Simulation summary

formula	space group	system	measured	method	remark	surface energy σ [J/m^2]
Sc2GaN3	I4/mmm	(001) surface, 13.2 Å film	-	r2SCAN	doubtful: it includes the strain energy of another functional's geometry	1.1
tetrataenite (FeNi)	-	(110) slab, 7.0 Å slab	-	PBE	doubtful: it includes the strain energy of another functional's geometry	2.4
Ca1 Ga1 Ge1 H1 (11$\bar{2}$0)	P3m1, #156	4.2 Å slab	-	LAK	doubtful: it includes the strain energy of another functional's geometry	0.7
Ge1 Si1 W1 (010)	Cm, #8	6.9 Å slab	-	PBEsol	-	2.2
ordered Ga$_{0.5}$Al$_{0.5}$Sb (11$\bar{2}$0)	R3m, #160	11.0 Å slab	-	revPBE	doubtful: it includes the strain energy of another functional's geometry	0.5
rutile SnO$_2$ (100)	-	11.9 Å slab	-	LDA	doubtful: it includes the strain energy of another functional's geometry	1.6
rock-salt SnAs	Fm-3m	(001) surface, 17.2 Å film	-	PBE	doubtful: it includes the strain energy of another functional's geometry	0.3
Pd (111)	-	4.5 Å slab	Pd (fcc, Fm-3m): mean surface energy = 2.1 J/m²	PBEsol	doubtful: it includes the strain energy of another functional's geometry	1.7